PBEsol ΔSCF on r2SCAN+rVV10 geometries run on adsorbate-free W (110) facet, surface W atom (bonded to 10 W, and to N of the adsorbate; level with the adsorbate-free surface's top heavy atom; one of 4 alike) beside reacted NO (split into N (on W) and O (on W)), 0.88 nm⁻² coverage (remark: its lab check passed, but had no case like this; other products may be lower) finished: core-level W 4f7/2 binding energy (from the Fermi level, calibrated to one measured line) = 31.40 eV, core-level W 4f7/2 binding-energy shift (relative to the substrate's own line) = 0.01 eV